Task: estimate the DFT (PBE) result for hexagonal Al1 In1 O3 [No. 194] ((10-10) plane strained biaxially by -1%).
Answer: lattice parameter c 11.90 angstrom, mass density 5.669 g/cm^3, mean NN distance 1.946 angstrom, minimum first-shell distance around Al 1.884 angstrom, maximum first-shell Al–neighbour separation r<sub>max</sub> 1.905 angstrom and perpendicular strain ε<sub>⊥</sub> along the (10-10) normal 0.954 %